First-principles data

With HSE06 on r2SCAN geometries, we obtain for an O atom (bonded to 1 Ga and 2 Zn; 3.96 Å from the defect) at an O vacancy holding one H (charge +1; as H on metal; the missing O was bonded to 2 In and 2 Zn; nearest metals In at 2.0 Å, Zn at 2.2 Å, Zn at 2.2 Å, In at 2.6 Å and Zn at 3.2 Å) in amorphous InGaZnO₄ (a-InGaZnO₄) (remark: such values missed their lab check; a learned potential made the glass) a ¹⁷O quadrupolar coupling constant C_Q of 3.26 MHz.